When interstitial H near the SiO2/Si(110) interface (d = 3.0 Å from interface 2 into a-SiO2, bonding: 1 O (q = +1), 1 Si (q = -1)) is calculated with TASK (remark: one site in one model; its depth differs with its charge; the same calculation in HSE06 missed its lab check), the transition level above valence band of Si (+1/-1) is 0.94 eV.